First-principles data

With MS-B86bl, we obtain for MnRhNiIn (Pmmm, orthorhombic) a density of electronic states g(E) within roughly 0.2 eV on either side of the Fermi level of 0.330 states/eV per atom, a mean Fermi velocity ⟨v_F⟩ of 5.168 10⁵ m/s, a spin polarisation in the vicinity of the Fermi level of 6.09 % and a maximum spin magnetic moment on a single atom of 3.922 μ_B.
Calculations on CaScSeS (R3m) with DFT (LDA) yield a density of electronic states g(E) within roughly 0.2 eV on either side of the Fermi level of 0.416 states/eV per atom and a mean Fermi velocity ⟨v_F⟩ of 5.037 10⁵ m/s.
Calculations on Ti2ZrSeTe5 (P3m1, trigonal) with r2SCAN+rVV10 yield a density of electronic states g(E) within roughly 0.2 eV on either side of the Fermi level of 0.387 states/eV per atom.
Calculations on HfMnAu6 (C2/m, monoclinic) (+1.2% uniaxial strain along [010]) with HISS yield a density of electronic states g(E) within roughly 0.2 eV on either side of the Fermi level of 0.255 states/eV per atom, a spin polarisation in the vicinity of the Fermi level of 4.82 %, a maximum spin magnetic moment on a single atom of 4.681 μ_B, an energy difference ΔE with respect to the unstrained lattice of 0.560 meV atom⁻¹ and a uniaxial stress (tension positive) of 0.827 GPa.
With HISS, we obtain for Nb4TaC5 (I4/m, tetragonal) a density of electronic states g(E) within roughly 0.2 eV on either side of the Fermi level of 0.279 states/eV per atom.
Calculations on CaIrFeGe2 (I-4m2, tetragonal) with DFT (LDA) yield a density of electronic states g(E) within roughly 0.2 eV on either side of the Fermi level of 0.696 states/eV per atom, a spin polarisation in the vicinity of the Fermi level of -32.98 % and a maximum spin magnetic moment on a single atom of 0.423 μ_B.
Calculations on MgCoAu2B (P4/mmm, tetragonal) with DFT-HSE06 yield a density of electronic states g(E) within roughly 0.2 eV on either side of the Fermi level of 0.234 states/eV per atom, a spin polarisation in the vicinity of the Fermi level of -5.00 % and a maximum spin magnetic moment on a single atom of 2.073 μ_B.
Calculations on YRh2P2 (P4/nmm, tetragonal) (-2% uniaxial strain along [001]) with EV93 yield a density of electronic states g(E) within roughly 0.2 eV on either side of the Fermi level of 0.545 states/eV per atom.
With r2SCAN+rVV10, we obtain for Ca2In (Cmc2_1, orthorhombic) (remark: doubtful) a density of electronic states g(E) within roughly 0.2 eV on either side of the Fermi level of 0.422 states/eV per atom.
Calculations on Hf2TlC (P63/mmc) (+3% uniaxial strain along [0001], other dimensions held) with DFT-r2SCAN yield a density of electronic states g(E) within roughly 0.2 eV on either side of the Fermi level of 0.226 states/eV per atom, an energy difference ΔE with respect to the unstrained lattice of 11.41 meV atom⁻¹ and a uniaxial stress (tension positive) of 6.813 GPa.
With HSE12s, we obtain for MnNi5 (P-62m, hexagonal) (-1.5% biaxial strain in the (0001) plane) a density of electronic states g(E) within roughly 0.2 eV on either side of the Fermi level of 0.311 states/eV per atom, a spin polarisation in the vicinity of the Fermi level of -34.14 % and a maximum spin magnetic moment on a single atom of 4.334 μ_B.
With LAK, we obtain for A15 V3Sn a density of electronic states g(E) within roughly 0.2 eV on either side of the Fermi level of 1.263 states/eV per atom.